DFT results

AgPd2Sn (space group #225) was studied in SCAN, where its volume equals 16.5 Å³ per atom. Within PET-MAD-S 1.6 (machine-learned potential), NbPd2Ta (space group #51) (SL with (m, n) = (1, 1)) is found to have a bulk modulus of 186 GPa. Cu2Ti (space group #191) was studied in PBEsol+SOC, where its density of states within about 0.4 eV of the Fermi level equals 0.721 states/eV per atom. Within HSE06, Ge2MoNi2Pd (space group #99) is found to have a calculated band gap of 0.00 eV. InSnTi6 (space group #11) (SL with (m, n) = (2, 2)) was studied in MACE-MPA-0 (machine-learned potential), where its formation energy equals -0.22 eV per atom. Within PBEsol, Ga4SSe4Te (space group #44) (SL with (m, n) = (1, 1)) is found to have a bulk modulus of 25 GPa. Within r²SCAN, ZrTiSi2 (space group Pmn21) is found to have a formation energy of -0.88 eV per atom. Cu3FeSe2S2 (space group Cmm2) (1 + 1 superlattice) was studied in AM05, where its net magnetic moment equals 0.38 μB per atom. Within LAK, Co2Cr2GeSi (space group #187) (SL with (m, n) = (1, 1)) is found to have a density of states within about 0.4 eV of the Fermi level of 0.522 states/eV per atom, a spin polarisation near the Fermi level of 14.38 % and a largest spin moment on one atom of 2.630 μB. Within SG4, Hg2SnGeAs4 (space group I-4) is found to have a volume of 26.5 Å³ per atom. CoNiPt4 (space group #123) (SL with (m, n) = (1, 1)) was studied in r²SCAN, where its net magnetic moment equals 0.76 μB per atom. A two-dimensional (2D) nanosheet of STeW (bilayer, 180° twist, S on top of W) was studied in r²SCAN+D3(BJ) (remark: doubtful), where its electron affinity equals 3.06 eV. Within SevenNet-0+D3(BJ) (machine-learned potential), HNbSSe (space group #160) (SL with (m, n) = (2, 2)) is found to have a formation energy of -0.80 eV per atom. Within N12, AgAl2LaPdPt (space group #10) (SL with (m, n) = (1, 1)) is found to have a calculated band gap of 0.00 eV. Within r²SCAN+D3(BJ), AsBr2MoPW (space group #156) (SL with (m, n) = (2, 2)) is found to have a formation energy of -0.23 eV per atom. Pt2Si4TiZr (space group #38) (SL with (m, n) = (1, 1)) was studied in r²SCAN, where its density of states within about 0.4 eV of the Fermi level equals 0.282 states/eV per atom.